Q: What does DFT (PBE) give for the scandium gallium oxide ScGaO3 (R32) (ε_biax = +2.4% in the (0001) plane, all other strains zero) (remark: without LO-TO splitting)?
A: The top zone-centre optical mode is 581 cm⁻¹.

Task: estimate the GFN1-xTB (tight binding) result for WTiS2Se2 (Cm) (remark: without LO-TO splitting).
Answer: top zone-centre optical mode 385 cm⁻¹